Computed values

With B3LYP-D4/C-PCM with 12 explicit outer waters, we obtain for the aqueous species MoCl(OH)₅²⁻ (octahedral, triplet) a mean bond length from Mo to Cl of 2.549 Å, a mean bond length from Mo to hydroxide of 2.024 Å, a number of hydrogen bonds donated to the outer waters of 4 and a number of hydrogen bonds accepted from the outer waters of 11. With B3LYP-D4/C-PCM with 12 explicit outer waters, we obtain for [MoCl₂(OH)₂(H₂O)₂]⁻ dissolved in water (octahedral, quartet) a mean bond length from Mo to Cl of 2.484 Å, a mean bond length from Mo to hydroxide of 2.085 Å, a mean bond length from Mo to water of 2.222 Å, a number of hydrogen bonds donated to the outer waters of 5 and a number of hydrogen bonds accepted from the outer waters of 6. With B3LYP-D4/C-PCM with 12 explicit outer waters, we obtain for [MoCl₂(OH)₃(H₂O)]⁻ dissolved in water (octahedral, triplet) a mean bond length from Mo to Cl of 2.467 Å, a mean bond length from Mo to hydroxide of 1.952 Å, a mean bond length from Mo to water of 2.315 Å, a number of hydrogen bonds donated to the outer waters of 4 and a number of hydrogen bonds accepted from the outer waters of 6. Calculations on [MoCl₆]⁻ dissolved in water (octahedral, doublet) with B3LYP-D4/C-PCM with 12 explicit outer waters yield a mean bond length from Mo to Cl of 2.354 Å, a number of hydrogen bonds donated to the outer waters of 0.00 and a number of hydrogen bonds accepted from the outer waters of 3. With B3LYP-D4/C-PCM with 12 explicit outer waters, we obtain for the water-solvated [MoCl(OH)₂(H₂O)₃] complex (octahedral, quartet) a mean bond length from Mo to Cl of 2.467 Å, a mean bond length from Mo to hydroxide of 2.067 Å, a mean bond length from Mo to water of 2.214 Å, a number of hydrogen bonds donated to the outer waters of 7 and a number of hydrogen bonds accepted from the outer waters of 6.